compound; space group; case; method; result; lab value
AgGaSe3Zn; No. 8; -; derived from AMSET without the carriers' screening of phonons (r²SCAN's bands fitted to HSE06's, with spin-orbit coupling), and from the phonons' Boltzmann equation (r²SCAN+rVV10); maximum n-type thermoelectric figure of merit at 600 K (κL scaled from 300 K) 0.327; -
GaN3Y2; No. 15; -; r2SCAN meta-GGA; B0 138 GPa; -
GdZnAl; P63/mmc; (11-24) surface; r2SCAN meta-GGA; vacuum work function 3.56 eV; -
Bi2Sb2Sr5; No. 64; -; r2SCAN meta-GGA; "calculated density 5.51 g/cm3; formation energy with respect to competing phases 8 meV per atom; cohesive energy (E_coh) 3.23 eV/atom"; -
DyNbO4; I41/a; (112) surface; r2SCAN meta-GGA; γ_surf 1.21 J m⁻²; -
HgSSeZn; No. 160; -; Boltzmann equation in r²SCAN+rVV10; "relative coherence contribution to the lattice thermal conductivity at room temperature (BTE, r2SCAN) 4.89 %; lattice thermal conductivity anisotropy ratio κ_max/κ_min at room temperature (BTE, r2SCAN) 2.10; smallest eigenvalue of the κL tensor at room temperature (r2SCAN-BTE) 0.98 W/(m K); mean fractional phonon linewidth at room temperature from r²SCAN Boltzmann transport calculations 5.35 %; directionally averaged lattice thermal conductivity κL at room temperature from the r2SCAN phonon BTE 1.70 W/(m K)"; -
HfS2; No. 164; wavelength: 193, thickness: 2000, diameter: 80, bias: 5, gap: HSE06, bands: semilocal; AMSET (on r²SCAN's bands); "electron drift mobility in the photodiode 24.5 cm²/(V s); hole drift mobility in the photodiode 20.6 cm²/(V s)"; -
Rb2CoCl5; P4/mmm; -; r²SCAN+U; "maximum local magnetic moment 2.12 μ_B; volume magnetization μ0M 0.00 T; energetic preference for ferromagnetism over the lowest-lying alternative ordering -54 meV per magnetic atom"; -
zinc-blende MgSe; F-43m; -; evGW0 from r²SCAN; smallest direct gap from eigenvalue self-consistent GW0 4.78 eV; band gap = 4.0 eV (zincblende)
Ni5Si3; P63/mcm; -; r2SCAN meta-GGA; V/N 11.1 Å^3/atom; -
HgGa4Sb4Te; R3m; -; HSEsol; "calculated smallest direct gap 0.60 eV; calculated SOC-corrected band gap 0.32 eV; calculated density 6.24 g/cm3; formation energy with respect to competing phases 6 meV per atom"; -
Cs3IO5(221) surface; No. 63; -; r2SCAN meta-GGA; γ_surf 0.29 J m⁻²; -